Calculated properties

formula & space group & system & method & remark & result \\
\hline
TaMoW$_2$B$_2$ & Cmmm, No. 65 & - & HSE06 hybrid DFT & - & theoretical band gap 0.00 eV \\
Zr$_3$AlC$_2$ MAX phase & - & substitutional phosphorus on the carbon site, 1 of 12 replaced & GGA-PBEsol & - & density of states within about 0.4 eV of the Fermi level 0.318 states/eV per atom \\
K2UO4 & I4/mmm & (001) surface, 19.8 Å film & HSEsol & - & theoretical band gap 3.94 eV \\
Ga$_4$N$_3$P & Pmn2$_1$, No. 31 & - & r2SCAN meta-GGA & - & theoretical widest gap near the Fermi level 1.781 eV; theoretical gap between filled and empty levels 1.781 eV \\
Zr$_2$PbC MAX phase & - & neutral zirconium on the lead site, supercell size: 32 atoms, reference: pure elements & GGA-PBEsol & doubtful & formation energy 1.40 eV \\
SrCa2Ni9 & R-3m & - & r2SCAN meta-GGA & - & formation energy -0.07 eV per atom \\
Ti4MnSe8 & I-4m2 & neutral Se vacancy (3-fold site), 26-atom cell, from the pure elements & GGA-PBEsol & - & formation energy 2.43 eV \\
ordered GeSe$_{0.5}$Te$_{0.5}$ & Cm, No. 8 & substitutional arsenic on the tellurium site (site 2 of 2), 12.5% As doping & r2SCAN meta-GGA & - & lattice constant a 7.624 Å; lattice constant b 4.000 Å; lattice constant c 13.63 Å; mean distance from the doped site to its 6 nearest neighbours 2.839 Å; change in volume per atom -2.495 % \\
Zr$_3$RuFe$_2$ & P4/mmm, No. 123 & neutral vacant zirconium site (8-fold site), supercell size: 24 atoms & GGA-PBEsol & doubtful: the average over energy may be far from the value at the Fermi level itself, and can even change the other way & density of states within about 0.4 eV of the Fermi level 0.784 states/eV per atom \\
A15 V$_3$Co & - & substitutional germanium on the vanadium site, 1 of 24 replaced & r2SCAN meta-GGA & - & density of states within about 0.4 eV of the Fermi level 0.908 states/eV per atom \\
MnFe$_4$Co & P3m1, No. 156 & neutral manganese on the iron site (next to 3 Co, 6 Fe and 3 Mn), supercell size: 54 atoms, reference: pure elements & r2SCAN meta-GGA & - & formation energy -0.25 eV \\
VRh$_6$Ga & P4/mmm, No. 123 & neutral vacant rhodium site (next to 2 Ga, 8 Rh and 2 V), supercell size: 32 atoms, reference: pure elements & r2SCAN+SOC & - & formation energy 2.21 eV \\